decomposition of adsorbed SiF2 to adsorbed SiF and adsorbed F on silicon-terminated HfSi(210) (indexed with b < c < a) by rev-vdW-DF2 => Si-F separation at the saddle point for the dissociating bond 2.41 angstrom, magnitude of the imaginary frequency at the transition state in the rigid-slab approximation 115 1/cm, q_Bader(ads) at the TS -0.79 e, zero-point energy correction to the forward activation energy -0.02 eV